DFT results

- Hf2S3 in C2/m: optPBE-vdW density of states within about 0.2 eV of the Fermi level 0.427 states/eV per atom
- Co$_4$Ni$_4$N in I4/mmm, +1.2% uniaxial deformation along [001]: PBEsol density of states within about 0.2 eV of the Fermi level 1.386 states/eV per atom, spin polarisation near the Fermi level -60.21 %, largest spin moment on one atom 1.243 μB, energy relative to the unstrained cell 1.091 meV/atom, uniaxial stress, positive in tension 3.014 GPa
- Sc$_5$GeTe$_4$ in I4/m, under +3% shear between [100] and [001]: PBEsol density of states within about 0.2 eV of the Fermi level 0.614 states/eV per atom, energy relative to the unstrained cell 1.760 meV/atom, shear stress 0.778 GPa
- Ti3Sn in Pm-3m, +1.2% biaxial strain in the (110) plane: r2SCAN density of states within about 0.2 eV of the Fermi level 1.236 states/eV per atom, mean Fermi velocity 1.852 10⁵ m/s, energy relative to the unstrained cell 4.016 meV/atom, mean in-plane stress, positive in tension 2.904 GPa
- TiNi$_5$Cu$_2$ in I4/mmm, (001)-plane biaxial strain: +0.8%: r2SCAN (remark: doubtful: the average over energy may be far from the value at the Fermi level itself, and can even change the other way) density of states within about 0.2 eV of the Fermi level 0.672 states/eV per atom
- Cu$_2$SnGeO$_6$ in Pmm2, (001)-plane biaxial strain: -1.5%: OFR2 density of states within about 0.2 eV of the Fermi level 0.472 states/eV per atom
- Ti$_6$Al$_2$C in Fm$\bar{3}$m: r2SCAN density of states within about 0.2 eV of the Fermi level 1.029 states/eV per atom, spin polarisation near the Fermi level -51.78 %, largest spin moment on one atom 0.278 μB
- LaN$_2$ in Fm$\bar{3}$m: AM05 density of states within about 0.2 eV of the Fermi level 1.368 states/eV per atom, mean Fermi velocity 3.051 10⁵ m/s